Computed values

formula	symmetry	method	formation energy from the elements [eV per atom]
Ho7Co6Sn23	P-3m1	r2SCAN	-0.35
Sc6CoP2	P-62m	r2SCAN	-0.82
CaFe3N3	P21/m	r2SCAN	-0.47
C15H11NO4	P-1	r²SCAN+rVV10	-0.28
MgAgAu	Cmcm	r2SCAN	-0.37
In7Bi3	Cmmm	r²SCAN+rVV10	0.04
YSn3S6	P21/m	r2SCAN	-0.88
La2FeNi3As4	P-4m2	r2SCAN	-0.86